Within SevenNet-0 (machine-learned potential), Pd2Pt2NiCu3 (P4/mmm) (2 + 2 superlattice) is found to have an incompressibility of 190 GPa.